* α-quartz silicon(IV) oxide [P3_221], +1% biaxial strain in the (0001) plane: DFT (PBE) lattice constant a 5.080 Å, lattice constant c 5.506 Å, density 2.433 g/cm³, mean distance to the nearest neighbour 1.626 Å, shortest distance from O to its first shell of neighbours 1.626 Å, longest distance from O to its first shell of neighbours 1.628 Å [lab value: unstrained SiO2 (quartz, P3121): a = 4.916, c = 5.405 Å; unstrained SiO2 (α-quartz (low quartz), P3121): density 2.65 g/cm³]
* defect chalcopyrite cadmium indium selenide: DFT (PBEsol) bulk modulus 29 GPa
* trigonal Co2 Ni1 Si6 [P-3m1], at 8 GPa: DFT (PBEsol) volume 12.1 Å³ per atom
* ZrPtP2Br2 [Pm]: SevenNet-l3i5+D3(BJ) (machine-learned potential) (remark: doubtful: it relaxed to a cell whose proportions differ from the given one's by over 8%; without LO-TO splitting) top optical phonon 353 cm⁻¹